crystal  space group  system  method  remark  result
amorphous InZnO_x (In/Zn = 5/1)  -  In atom (bonded to 5 O; 3.60 Å from the defect) at interstitial H (charge -1; as a hydroxyl; nearest metals Zn at 2.3 Å, Zn at 2.6 Å, In at 2.7 Å, In at 2.7 Å and In at 3.0 Å)  r2SCAN  such values missed their lab check, which had only other elements; a learned potential made the glass; it may ionize in a larger cell; metals trap two of the electrons, and in HSE06 such forms are almost never as stable as charge +1; includes a lasting rearrangement of the glass  quadrupole coupling C_Q of ¹¹⁵In 147 MHz; field-gradient asymmetry η 0.30
ruthenium metal  P6₃/mmc, hexagonal  ordered Li-for-Ru substitution (1 per 16 Ru sites), charge-neutral Ru₁₅Li cell with P6̄m2 symmetry, under [0001] uniaxial tensile stress, remaining stresses zero  r2SCAN  run without spin, though a magnetic state lies lower at the highest stress  volume change (at 1% tensile strain) 0.5 %; volume change (at 2.5% tensile strain) 1.3 %; volume change (at 5% tensile strain) 2.8 %; volume change (at 7.5% tensile strain) 4.3 %; volume change (at 10% tensile strain) 5.8 %; volume change (at 12.5% tensile strain) 7.3 %
stack of two α-In₂Se₃-type In₂S₃ quintuple layers in the AcBbA BcCaB configuration with their tetrahedrally coordinated sides toward the van der Waals gap  -  under 4 GPa of vertical compressive stress, atomic planes lettered upward, capitals mark anions  HSE06 on r2SCAN+rVV10 geometries  not checked against measurements; a layer's own planes slip at some shifts, so it may keep its form only by symmetry  computed band gap 1.86 eV
amorphous InZnO_x (In/Zn = 2/1)  -  O atom (of a hydroxyl; neighbours In at 2.23 Å (which has 5 O), In at 2.25 Å (5 O), In at 2.29 Å (6 O); H at 0.993 Å; 0.99 Å from the defect) at interstitial H (charge +1; as a hydroxyl; nearest metals Zn at 2.3 Å, In at 2.6 Å, In at 2.7 Å, In at 2.8 Å and In at 3.0 Å)  r2SCAN  not checked against measurements; a learned potential made the glass; without the cell's charged background, about 0.2 eV higher per unit of positive charge; with the core hole its sign may differ  initial-state O 1s binding-energy shift (relative to its element's mean in the defect-free film) 0.64 eV; initial-state O 1s binding-energy shift (relative to the same atom without the defect) 1.33 eV
initially bare W(110), after adsorbing 3.5 Br per nm²  -  reaction HBr(g) → Br(surface) + 1/2 H2(g), 0.85 nm² cell  RPBE//r2SCAN+rVV10  r2SCAN+rVV10 missed its lab check  mean reaction energy (from zero up to this coverage) -1.66 eV
reaction TiCpCl3* + Si* → TiCpCl2* + SiCl* on Si/Ti-terminated C54-TiSi2(131) (axes a < b < c)  -  -  r2SCAN+rVV10//rev-vdW-DF2  this method puts whole depositions too far uphill  reaction energy (each species adsorbed separately) -0.61 eV
a-In–Ga–Zn–O with cation ratio In:Ga:Zn = 3:2:1  -  O atom (bonded to 1 In and 2 Ga; 3.91 Å from the defect) at interstitial H (charge +1; as a hydroxyl; nearest metals Ga at 2.4 Å, Zn at 2.4 Å, Zn at 2.6 Å, In at 2.6 Å and In at 2.7 Å)  r2SCAN  not checked against measurements; a learned potential made the glass; without the cell's charged background, about 0.2 eV higher per unit of positive charge; with the core hole its sign may differ  initial-state O 1s binding-energy shift (relative to its element's mean in the defect-free film) -0.40 eV; initial-state O 1s binding-energy shift (relative to the same atom without the defect) 0.10 eV
a-In–Ga–Zn–O with cation ratio In:Ga:Zn = 10:1:1  -  O atom (bonded to 4 In at 2.09 to 2.24 Å), defect-free, melt-quenched sample 6  r2SCAN with semicore states  such values missed their lab check; a learned potential made the glass  quadrupole coupling C_Q of ¹⁷O 3.25 MHz
3C-SiC  F-43m  Mn on C's site, charge +1, 2 unpaired electrons, Mn relaxed off the site, like an interstitial beside a vacancy  HSE06 (partly with r2SCAN force constants) + T-matrix  not checked against measurements; the defect's scattering is probably a little low; a charged defect's resonance can depend on the cell's size; leaves out scattering by the defect's spin or reorientation; from a small supercell, whose images affect the defect strongly  lowest resonant phonon-scattering frequency (sharp or broad, from the scattering phase shifts) 4.4 THz
wurtzite aluminum nitride  -  Va_N–Si_Al center, charge -1, spin 1/2, about Cs symmetry, nucleus: Si with 3 N at 1.83 to 1.87 Å, part of the defect, 2.78 Å from the atom with the most spin  DD-PBE0 on HSE06 geometries  -  net spin on the atom (in its Voronoi cell) 0.077 electrons
triclinic Ge₄SeS₃  P1̄, triclinic  Cu_Ge, chemically ordered alloy, 2i lattice site, coordination shell of 2 S and 1 Se with mean radius 2.48 Å  r2SCAN+rVV10 with HSE06 band edges  less sure for a partly filled d or f shell; this method missed its lab check  transition level above valence band (0/-1) 0.25 eV; transition level below conduction band (0/-1) 1.37 eV
V_O–S complex near the a-Al₂O₃/β-Ga₂O₃(2̄01) interface  -  1.1 angstroms inside the Al₂O₃ (amorphous) from interface 1  HSE06  one site in one model; the passivant doesn't stay bonded at the defect; its depth differs with its charge  net spin moment (charge state +6) 0.00 μB; length of the S atom's shortest bond, to O (charge state +6) 1.507 Å; intrinsic atomic orbital (IAO) charge of the S atom (charge state +6) 1.76 e